With r²SCAN+rVV10, we obtain for NaInTaCl6 in No. 163 an In quadrupolar coupling constant CQ (absolute value) of 23.3 MHz, a highest In NQR frequency of 3.70 MHz, a Vzz(Ta) of 25.1 ×10²¹ V/m², a η of the EFG at Ta of 0.07, a Ta quadrupolar coupling constant CQ (absolute value) of 1921 MHz and a highest Ta NQR frequency of 411 MHz.
With DFT (r2SCAN), we obtain for V2CrZn in P4/mmm a Cr quadrupolar coupling constant CQ (absolute value) of 10.3 MHz, a highest Cr NQR frequency of 5.16 MHz, a Vzz(Zn) of -1.25 ×10²¹ V/m², a η of the EFG at Zn of 0.00, a Zn quadrupolar coupling constant CQ (absolute value) of 3.70 MHz and a highest Zn NQR frequency of 1.11 MHz.
Calculations on Ca2Ir4AlGe3 in No. 115 with DFT (r2SCAN) yield an Al quadrupolar coupling constant CQ (absolute value) of 3.03 MHz and a highest Al NQR frequency of 0.908 MHz.
Calculations on Ti2TaRh3 in P2/m with DFT (r2SCAN) yield a Ta quadrupolar coupling constant CQ (absolute value) of 386 MHz and a highest Ta NQR frequency of 82.7 MHz.
Calculations on Sc2NbRu5B2 in No. 127 with DFT (r2SCAN) yield a Nb quadrupolar coupling constant CQ (absolute value) of 33.4 MHz, a highest Nb NQR frequency of 5.57 MHz, a Vzz(B) of 0.05 ×10²¹ V/m², a η of the EFG at B of 0.79, a B quadrupolar coupling constant CQ (absolute value) of 0.048 MHz and a highest B NQR frequency of 0.026 MHz.
With r²SCAN+rVV10, we obtain for Rb2ReI2Br4 in No. 87 a Re quadrupolar coupling constant CQ (absolute value) of 260 MHz, a highest Re NQR frequency of 78.0 MHz, a Vzz(I) of 48.7 ×10²¹ V/m², a η of the EFG at I of 0.00, an I quadrupolar coupling constant CQ (absolute value) of 810 MHz and a highest I NQR frequency of 243 MHz.
Calculations on BaYbMgAs2 in No. 36 with r²SCAN+rVV10 yield a Mg quadrupolar coupling constant CQ (absolute value) of 4.99 MHz and a highest Mg NQR frequency of 1.34 MHz.
With r²SCAN+rVV10, we obtain for CsCu3S2 in P-3m1 a Cu quadrupolar coupling constant CQ (absolute value) of 45.8 MHz, a highest Cu NQR frequency of 22.9 MHz, a Vzz(S) of 2.13 ×10²¹ V/m², a η of the EFG at S of 0.00, a S quadrupolar coupling constant CQ (absolute value) of 3.58 MHz and a highest S NQR frequency of 1.79 MHz.
Calculations on La2TaNbN5 in No. 36 with DFT (r2SCAN) yield a Nb quadrupolar coupling constant CQ (absolute value) of 52.3 MHz and a highest Nb NQR frequency of 8.64 MHz.
Calculations on Ba8SrGa2 in No. 12 with DFT (r2SCAN) yield a Ga quadrupolar coupling constant CQ (absolute value) of 19.0 MHz and a highest Ga NQR frequency of 10.8 MHz.
Calculations on EuGe2-type strontium digermanide with DFT (r2SCAN) yield a Ge quadrupolar coupling constant CQ (absolute value) of 32.3 MHz and a highest Ge NQR frequency of 5.38 MHz.
Calculations on HgV2O2F8 in No. 2 with r²SCAN+rVV10 yield an O quadrupolar coupling constant CQ (absolute value) of 1.12 MHz and a highest O NQR frequency of 0.334 MHz.
Calculations on NaInWF6 in P-31c with r²SCAN+U yield an In quadrupolar coupling constant CQ (absolute value) of 27.9 MHz, a highest In NQR frequency of 4.66 MHz, a Vzz(W) of 39.3 ×10²¹ V/m², a η of the EFG at W of 0.00, a Vzz(F) of 8.04 ×10²¹ V/m² and a η of the EFG at F of 0.40.
With DFT (r2SCAN), we obtain for Hf2Al3Ge2 in No. 12 a Ge quadrupolar coupling constant CQ (absolute value) of 25.2 MHz and a highest Ge NQR frequency of 4.19 MHz.
Calculations on La2VAgN in No. 123 with DFT (r2SCAN) yield a N quadrupolar coupling constant CQ (absolute value) of 1.87 MHz and a highest N NQR frequency of 1.40 MHz.
With r²SCAN+rVV10, we obtain for CsHgBr2 in No. 121 a Br quadrupolar coupling constant CQ (absolute value) of 204 MHz and a highest Br NQR frequency of 102 MHz.
With DFT (r2SCAN), we obtain for KNaSiF6 in Pnma a Na quadrupolar coupling constant CQ (absolute value) of 1.68 MHz, a highest Na NQR frequency of 0.888 MHz, a Vzz(Si) of 0.55 ×10²¹ V/m² and a η of the EFG at Si of 0.38.
With DFT (r2SCAN), we obtain for LaHfRh2 in No. 63 a Hf quadrupolar coupling constant CQ (absolute value) of 883 MHz and a highest Hf NQR frequency of 172 MHz.
With DFT (r2SCAN), we obtain for LaPdAlSi2 in No. 119 a Pd quadrupolar coupling constant CQ (absolute value) of 41.7 MHz, a highest Pd NQR frequency of 12.5 MHz, a Vzz(Al) of -1.50 ×10²¹ V/m², a η of the EFG at Al of 0.00, an Al quadrupolar coupling constant CQ (absolute value) of 5.30 MHz and a highest Al NQR frequency of 1.59 MHz.
With r²SCAN+rVV10, we obtain for C32H36Al2Cl2CrN2S2 in No. 2 a Cr quadrupolar coupling constant CQ (absolute value) of 17.8 MHz, a highest Cr NQR frequency of 10.2 MHz, a Vzz(Al) of -7.94 ×10²¹ V/m², a η of the EFG at Al of 0.76, an Al quadrupolar coupling constant CQ (absolute value) of 28.1 MHz and a highest Al NQR frequency of 7.74 MHz.
Calculations on Bi2O2S (bismuth oxysulfide) in No. 58 with DFT (r2SCAN) yield an O quadrupolar coupling constant CQ (absolute value) of 1.71 MHz, a highest O NQR frequency of 0.468 MHz, a Vzz(S) of -3.62 ×10²¹ V/m², a η of the EFG at S of 0.31, a S quadrupolar coupling constant CQ (absolute value) of 6.07 MHz and a highest S NQR frequency of 3.08 MHz.
Calculations on Cs2KTl3Cl6 in No. 12 with r²SCAN+rVV10 yield a K quadrupolar coupling constant CQ (absolute value) of 2.33 MHz and a highest K NQR frequency of 1.28 MHz.
With r²SCAN+U, we obtain for SrMnF5 in No. 15 a Mn quadrupolar coupling constant CQ (absolute value) of 45.6 MHz and a highest Mn NQR frequency of 12.6 MHz.
With r²SCAN+rVV10, we obtain for Mg2In3Bi2 in C2/m a Bi quadrupolar coupling constant CQ (absolute value) of 283 MHz and a highest Bi NQR frequency of 45.8 MHz.